## FrRu2O8 in R-3m
r²SCAN results
DOS at the Fermi level: 0.67 per eV per atom